| formula | space group | system | theory | remark | surface energy [J/m²] |
|---|---|---|---|---|---|
| rhombohedral As2BaLi4(10-11) | R-3m | 11.4 Å thick film | WC | doubtful: it includes the strain energy of another functional's geometry | 0.58 |
| YGaF6 | Fm-3m | (001) surface, 4.1 Å film | HSE | - | 0.76 |
| rhombohedral Ni4Pd3(11-20) | R3m | 3.9 Å thick film | GGA-PBEsol | - | 2.16 |
| monoclinic ordered Ga0.75Al0.25N(010) | Cm | 7.9 Å thick film | DFT-LDA | doubtful: it includes the strain energy of another functional's geometry | 2.26 |
| monoclinic K2PbSeTe(010) | P2_1/m | 13.5 Å thick film | PBEsol+D3 | doubtful: it includes the strain energy of another functional's geometry | 0.33 |
| rhombohedral NaMnCl3 (sodium manganese trichloride) | R-3 | (10-11) slab, 10.8 Å thick film | PET-OMat-S (machine-learned potential) | - | 0.20 |
| tetragonal Ag4Ba3La(110) | P4/mmm | 5.6 Å thick film | HSE | doubtful: it includes the strain energy of another functional's geometry | 0.43 |
| orthorhombic ordered Mg0.5Zn0.5O(100) | Pmma | 10.6 Å thick film | MACE-MPA-0 (machine-learned potential) | - | 0.70 |
| Al5P2As3 | C2 | (100) surface, 8.8 Å film | vdW-DF-cx | doubtful: it includes the strain energy of another functional's geometry | 1.64 |
| tetragonal C2HfNTi2(110) | I4mm | 4.4 Å thick film | MS-PBEl | doubtful: it includes the strain energy of another functional's geometry | 1.60 |
| γ-caesium lead triiodide(010) | Pnma | 9.5 Å thick film | DFT-LDA | doubtful: it includes the strain energy of another functional's geometry | 0.21 |
| Ni2B | Pnma | (001) surface, 6.2 Å film | MS1 | doubtful: it includes the strain energy of another functional's geometry | 2.44 |
| Sc4NiCu2Ga | R-3m | (11-20) surface, 6.8 Å film | HSE | doubtful: it includes the strain energy of another functional's geometry | 1.38 |
| orthorhombic Ag2AsS4Tl(010) | I222 | 10.2 Å thick film | GGA-PBEsol | - | 0.18 |
| orthorhombic AlLa2Si(010) | Pmc2_1 | 12.1 Å thick film | rev-vdW-DF2 | doubtful: it includes the strain energy of another functional's geometry | 1.23 |
| tetragonal Ba2OP2Sr2(100) | I4/mmm | 9.6 Å thick film | r2SCAN+D4 | - | 0.76 |